PBEsol gives Sn diffusion along the coincidence interface of Cu(111) with Ru(0001) (matched at 13:12 surface cells, rotated by 16.1°, Ru strained by -2.7% and -2.7%) (remark: the same calculation in r2SCAN missed its lab check; an idealized interface) a ΔE_sub of Sn relative to the most stable Sn state there of 0.00 eV and a relative stability of the Sn_Cu–V_Cu pair (energy above the most stable Sn state there) of 0.59 eV.

r2SCAN gives in-plane Sn diffusion at the Cu(111)/TiN(111) coincidence interface (N-terminated TiN) (commensurate 4:3 interface supercell, rotated 30°, TiN strained -2.4%/-2.4%) (remark: this method missed its lab check; an idealized interface) a ΔE_sub of Sn relative to the most stable Sn state there of 0.12 eV and a relative stability of the Sn_Cu–V_Cu pair (energy above the most stable Sn state there) of 0.00 eV.